ClF6Na (R-3m) by r2SCAN -> calculated VBM–CBM gap 3.24 eV
ordered Mg0.5Zn0.5S0.5Se0.5 (R3m) by HSE06@PBE -> calculated VBM–CBM gap 2.99 eV